Ba-Al compound Ba<sub>4</sub>Al<sub>5</sub> [#194], (0001) surface, terminated by Ba over Al by DFT (r2SCAN) → outer atoms move out from slab middle (Ba) -0.11 Å
La2ZnGa10 [I4/mmm], (101) surface, ending in Ga over Ga, Ga, Ga and La by DFT (r2SCAN) → outer atoms move out from slab middle (Ga) -0.05 Å
SrNi<sub>2</sub>(PO<sub>4</sub>)<sub>2</sub>(001) surface [#2], terminated by Sr over 2 O by r²SCAN+U → outer atoms move out from slab middle (Sr) -0.33 Å
CaCo2F6 [P-31m], (10-10) surface, ending in CoF2 over CaF2 by r²SCAN+U → outer atoms move out from slab middle (Co) -0.10 Å, outer atoms move out from slab middle (F) 0.01 Å
MgCu2-type BaRh<sub>2</sub>(111) surface, terminated by half a layer of Rh over Ba by DFT (r2SCAN) → outer atoms move out from slab middle (Rh) -0.66 Å
Sc-Ni compound ScNi<sub>2</sub> [#227], (110) surface, terminated by half a layer of Ni over ScNi by DFT (r2SCAN) → outer atoms move out from slab middle (Ni) -0.23 Å
lanthanum indium oxide (La<sub>3</sub>InO<sub>6</sub>) [#36], (010) surface, terminated by 2 O over O and In by DFT (r2SCAN) → outer atoms move out from slab middle (O) -0.68 Å
Sb<sub>3</sub>AsS<sub>6</sub>(010) surface [#26], terminated by S over Sb, S, S and Sb by r²SCAN+rVV10 → outer atoms move out from slab middle (S) 0.06 Å
antiperovskite Ca<sub>3</sub>GeN(210) surface, terminated by half a layer of Ca<sub>2</sub>N over CaGe by DFT (r2SCAN) → outer atoms move out from slab middle (N) -1.18 Å
LaCu2In [Fm-3m], (100) surface, ending in half a plane of Cu over LaIn by DFT (r2SCAN) → outer atoms move out from slab middle (Cu) 0.20 Å
Sr2Au4Ge3Si [P-4m2], (112) surface, ending in AuGe over Sr2Au2GeSi by DFT (r2SCAN) → outer atoms move out from slab middle (Ge) 0.15 Å, outer atoms move out from slab middle (Au) -0.45 Å
Al<sub>2</sub>(SeO<sub>3</sub>)<sub>3</sub>(10-11) surface [#176], terminated by half a layer of O over Se by DFT (r2SCAN) → outer atoms move out from slab middle (O) 0.05 Å